Calculated properties

Calculations on rutile VO2 in P42/mnm (+0.75% shear strain between [110] and [001]) with mBEEF yield an electronic DOS in a window of about ±0.2 eV centered on the Fermi energy of 0.446 states/eV per atom, a degree of spin polarisation around EF of 100 % and a largest local magnetic moment (spin contribution) of 1.186 μ_B.
With DFT-r2SCAN, we obtain for Ti2MoCu in Fm-3m an electronic DOS in a window of about ±0.2 eV centered on the Fermi energy of 0.759 states/eV per atom and a mean magnitude of the group velocity on the Fermi surface of 3.756 10⁵ m/s.
With MS-PBEl, we obtain for monoclinic hafnium niobium molybdenum carbide (HfNb2MoC4) in C2/m, No. 12 (ε_[001] = +0.75%, uniaxial) an electronic DOS in a window of about ±0.2 eV centered on the Fermi energy of 0.406 states/eV per atom, an elastic strain energy of 0.743 meV atom⁻¹ and an applied uniaxial stress (σ > 0 for tension) of 2.799 GPa.
Calculations on Au6CuAl2 in C2/m with DFT-r2SCAN yield an electronic DOS in a window of about ±0.2 eV centered on the Fermi energy of 0.265 states/eV per atom.
Calculations on TiO in Fm-3m with DFT-PBEsol yield an electronic DOS in a window of about ±0.2 eV centered on the Fermi energy of 0.597 states/eV per atom, a mean magnitude of the group velocity on the Fermi surface of 5.998 10⁵ m/s, a G_VRH of 76.63 GPa, an E_Hill of 208.7 GPa, a ΔE (vs. P-62m phase) of 263.2 meV atom⁻¹ and a ν (Hill average) of 0.362.
With DFT-r2SCAN, we obtain for orthorhombic Co5Ni3 intermetallic in Cmmm, No. 65 an electronic DOS in a window of about ±0.2 eV centered on the Fermi energy of 0.851 states/eV per atom, a degree of spin polarisation around EF of -70.04 % and a largest local magnetic moment (spin contribution) of 1.930 μ_B.
Calculations on hexagonal germanium monoselenide in P6_3/mmc, No. 194 (under 2 GPa pressure) with vdW-DF-cx yield an electronic DOS in a window of about ±0.2 eV centered on the Fermi energy of 0.135 states/eV per atom.
Calculations on tetragonal PbPd6Bi intermetallic in P4/mmm, No. 123 with rev-vdW-DF2 (remark: doubtful) yield an electronic DOS in a window of about ±0.2 eV centered on the Fermi energy of 0.511 states/eV per atom.
Calculations on Ba4AsS3 in Pm-3m with DFT-PBEsol yield an electronic DOS in a window of about ±0.2 eV centered on the Fermi energy of 0.490 states/eV per atom, a G_VRH of 20.90 GPa, an E_Hill of 53.99 GPa, a C11 of 86.40 GPa, a C12 of 21.51 GPa and a C44 of 15.46 GPa.
Calculations on cubic Cd6SnSiNF in F-43m, No. 216 (lattice fixed to that of Ca6SnSiNF) with vdW-DF3-opt1 (remark: doubtful) yield an electronic DOS in a window of about ±0.2 eV centered on the Fermi energy of 0.386 states/eV per atom.
Calculations on tetragonal titanium(IV) selenide in P4_2/mnm, No. 136 with TASK yield an electronic DOS in a window of about ±0.2 eV centered on the Fermi energy of 0.087 states/eV per atom.
Calculations on tetragonal manganese iron cobalt nitride (Mn2FeCoN4) in I-4, No. 82 with DFT-HSE06 yield an electronic DOS in a window of about ±0.2 eV centered on the Fermi energy of 0.428 states/eV per atom.
Calculations on TlErS2 in P63/mmc with DFT-HSE06 yield an electronic DOS in a window of about ±0.2 eV centered on the Fermi energy of 0.830 states/eV per atom, a degree of spin polarisation around EF of -94.72 % and a largest local magnetic moment (spin contribution) of 2.829 μ_B.
Calculations on Y2AuMg in Fm-3m with mBEEF yield an electronic DOS in a window of about ±0.2 eV centered on the Fermi energy of 0.711 states/eV per atom and a mean magnitude of the group velocity on the Fermi surface of 4.034 10⁵ m/s.
With MVS, we obtain for Co2Pd2Si in Cmmm an electronic DOS in a window of about ±0.2 eV centered on the Fermi energy of 1.256 states/eV per atom, a degree of spin polarisation around EF of -73.99 % and a largest local magnetic moment (spin contribution) of 1.835 μ_B.
With GFN1-xTB (tight binding), we obtain for rhombohedral SnSi8C in R3m, No. 160 (-2.4% [11-20] uniaxial strain, lateral dimensions fixed) an electronic DOS in a window of about ±0.2 eV centered on the Fermi energy of 0.156 states/eV per atom.